DFT results

Calculations on NiCoLaP₂ (I4̄m2, no. 119) with PET-OMat-S (machine-learned potential) yield an elastic constant C44 of 44.40 GPa, a Poisson's ratio (Hill average) of 0.331, a longitudinal speed of sound in a polycrystal of 5.006 km/s, a transverse speed of sound in a polycrystal of 2.515 km/s and an elastic Debye temperature of 332.6 K.
Calculations on CoRh (P4/mmm, no. 123) with PET-OMat-S (machine-learned potential) yield an elastic constant C44 of 167.7 GPa, a Poisson's ratio (Hill average) of -0.052, a longitudinal speed of sound in a polycrystal of 4.553 km/s, a transverse speed of sound in a polycrystal of 3.298 km/s and an elastic Debye temperature of 459.3 K.
Calculations on Ag2GaBO4 (I-4) with DFT (r2SCAN) yield an elastic constant C44 of 33.55 GPa, a Poisson's ratio (Hill average) of 0.400, a longitudinal speed of sound in a polycrystal of 5.469 km/s, a transverse speed of sound in a polycrystal of 2.236 km/s and an elastic Debye temperature of 335.9 K.
With PET-MAD-S 1.6 (machine-learned potential), we obtain for Ru₂Mo₄NbTi (R3̄m, no. 166) an elastic constant C44 of 84.11 GPa, a Poisson's ratio (Hill average) of 0.318, a longitudinal speed of sound in a polycrystal of 5.528 km/s, a transverse speed of sound in a polycrystal of 2.854 km/s and an elastic Debye temperature of 382.2 K.
With EAM (force field), we obtain for Ni₅PdCo (R3m, no. 160) an elastic constant C44 of 57.73 GPa, a Poisson's ratio (Hill average) of 0.324, a longitudinal speed of sound in a polycrystal of 5.261 km/s, a transverse speed of sound in a polycrystal of 2.685 km/s and an elastic Debye temperature of 395.3 K.
With PET-MAD-S 1.6 (machine-learned potential), we obtain for CuSrAs (P6̄m2, no. 187) an elastic constant C44 of 30.78 GPa, a Poisson's ratio (Hill average) of 0.225, a longitudinal speed of sound in a polycrystal of 4.458 km/s, a transverse speed of sound in a polycrystal of 2.655 km/s and an elastic Debye temperature of 309.9 K.
With PET-OMAD-S (machine-learned potential), we obtain for NaRbSe (P4/nmm, no. 129) an elastic constant C44 of 10.55 GPa, a Poisson's ratio (Hill average) of 0.269, a longitudinal speed of sound in a polycrystal of 3.207 km/s, a transverse speed of sound in a polycrystal of 1.804 km/s and an elastic Debye temperature of 191.4 K.
Calculations on InIrO₄ (I4₁md, no. 109) with MACE-MPA-0 (machine-learned potential) yield an elastic constant C44 of 65.92 GPa, a Poisson's ratio (Hill average) of 0.358, a longitudinal speed of sound in a polycrystal of 5.528 km/s, a transverse speed of sound in a polycrystal of 2.602 km/s and an elastic Debye temperature of 378.4 K.
Calculations on Cu₄AgNi (P3̄m1, no. 164) with MACE-MPA-0 (machine-learned potential) yield an elastic constant C44 of 38.45 GPa, a Poisson's ratio (Hill average) of 0.341, a longitudinal speed of sound in a polycrystal of 4.580 km/s, a transverse speed of sound in a polycrystal of 2.250 km/s and an elastic Debye temperature of 320.3 K.
Calculations on AlHg₂CuS₄ (I4̄, no. 82) with PET-MAD-S 1.6 (machine-learned potential) yield an elastic constant C44 of 32.19 GPa, a Poisson's ratio (Hill average) of 0.356, a longitudinal speed of sound in a polycrystal of 4.036 km/s, a transverse speed of sound in a polycrystal of 1.910 km/s and an elastic Debye temperature of 228.8 K.
Calculations on PdPt₅V₄ (P4/mmm, no. 123) with MACE-MPA-0 (machine-learned potential) yield an elastic constant C44 of 105.4 GPa and a Poisson's ratio (Hill average) of 0.308.
With EAM (force field), we obtain for CuPt₃Co₃ (R3m, no. 160) an elastic constant C44 of 55.84 GPa and a Poisson's ratio (Hill average) of 0.359.
With PET-OMat-S (machine-learned potential), we obtain for PtCo₂Fe (P4/mmm, no. 123) an elastic constant C44 of 131.5 GPa and a Poisson's ratio (Hill average) of 0.236.
With MACE-MPA-0 (machine-learned potential), we obtain for Ir4Pt5 (I4/mmm) an elastic constant C44 of 121.9 GPa, a Poisson's ratio (Hill average) of 0.344, a longitudinal speed of sound in a polycrystal of 4.525 km/s, a transverse speed of sound in a polycrystal of 2.209 km/s and an elastic Debye temperature of 299.2 K.
With MACE-MPA-0 (machine-learned potential), we obtain for IrTiO₄ (I4₁md, no. 109) an elastic constant C44 of 76.84 GPa, a highest zone-centre vibration of the computed cell of 734.8 cm⁻¹, a Poisson's ratio (Hill average) of 0.363, a longitudinal speed of sound in a polycrystal of 6.287 km/s, a transverse speed of sound in a polycrystal of 2.912 km/s and an elastic Debye temperature of 439.2 K.
With EAM (force field), we obtain for MoTa₇ (R3̄m, no. 166) an elastic constant C44 of 66.47 GPa, a Poisson's ratio (Hill average) of 0.336, a longitudinal speed of sound in a polycrystal of 4.312 km/s, a transverse speed of sound in a polycrystal of 2.142 km/s and an elastic Debye temperature of 274.8 K.
With MACE-MPA-0 (machine-learned potential), we obtain for Ga₂PdCaGe (I4mm, no. 107) an elastic constant C44 of 25.09 GPa, a Poisson's ratio (Hill average) of 0.342, a longitudinal speed of sound in a polycrystal of 3.760 km/s, a transverse speed of sound in a polycrystal of 1.842 km/s and an elastic Debye temperature of 227.6 K.
Calculations on CdSbO₃ (R3, no. 146) with DFT-PBEsol yield an elastic constant C44 of 28.36 GPa, a highest zone-centre vibration of the computed cell of 634.5 cm⁻¹ and a Poisson's ratio (Hill average) of 0.371.
With PET-OMat-S (machine-learned potential), we obtain for Ag₂YLa (P4/mmm, no. 123) an elastic constant C44 of 21.95 GPa, a Poisson's ratio (Hill average) of 0.338, a longitudinal speed of sound in a polycrystal of 3.442 km/s, a transverse speed of sound in a polycrystal of 1.701 km/s and an elastic Debye temperature of 191.6 K.
With SevenNet-l3i5 (machine-learned potential), we obtain for Al₅NiCo₂Ru₂ (R3̄m, no. 166) an elastic constant C44 of 66.70 GPa, a Poisson's ratio (Hill average) of 0.343, a longitudinal speed of sound in a polycrystal of 6.502 km/s, a transverse speed of sound in a polycrystal of 3.179 km/s and an elastic Debye temperature of 458.6 K.
Calculations on HfCoFeSi₂ (I4̄m2, no. 119) with PET-OMat-S (machine-learned potential) yield an elastic constant C44 of 104.5 GPa, a Poisson's ratio (Hill average) of 0.275, a longitudinal speed of sound in a polycrystal of 6.118 km/s, a transverse speed of sound in a polycrystal of 3.408 km/s and an elastic Debye temperature of 474.8 K.
Calculations on Ca2Pb3As3O12Cl (P63/m) with MACE-MPA-0 (machine-learned potential) yield an elastic constant C44 of 25.89 GPa, a Poisson's ratio (Hill average) of 0.296, a longitudinal speed of sound in a polycrystal of 4.064 km/s, a transverse speed of sound in a polycrystal of 2.189 km/s and an elastic Debye temperature of 288.5 K.
With SevenNet-l3i5 (machine-learned potential), we obtain for Al₄Ru₅Cr (P4/mmm, no. 123) an elastic constant C44 of 64.05 GPa, a Poisson's ratio (Hill average) of 0.353, a longitudinal speed of sound in a polycrystal of 6.077 km/s, a transverse speed of sound in a polycrystal of 2.898 km/s and an elastic Debye temperature of 408.0 K.
Calculations on AgV₃S₆ (R3̄, no. 148) with PET-OMat-S (machine-learned potential) yield an elastic constant C44 of 5.23 GPa and a Poisson's ratio (Hill average) of 0.322.